4H-SiC, Ti interstitial, 4H polytype, charge +3, spin 1/2, about Cs symmetry, nucleus: C with 4 Si at 1.77 to 1.90 Å, 3.96 Å from the atom with the most spin
functional: r2SCAN on HSE06 geometries
remark: a mean over unlike nuclei or directions; in a test radical the isotropic part was over 25% off the all-electron value
carbon-13 contact hyperfine coupling: 6.92 MHz
axial component b of the carbon-13 hyperfine tensor (A∥ = a + 2b): 0.94 MHz